formula, space group, theory, shear modulus (VRH average) [GPa], modulus of elasticity (Hill average) [GPa], Γ-point frequency of the computational cell's topmost phonon branch [cm^-1], ΔH_mix from the P63/mmc end members Mg and Al [meV atom⁻¹], Hill-averaged Poisson ratio, polycrystalline P-wave velocity [km/s]
MgAl7, P-6m2, EAM (force field), 16.49, 46.44, 353.8, 50.13, 0.408, 6.474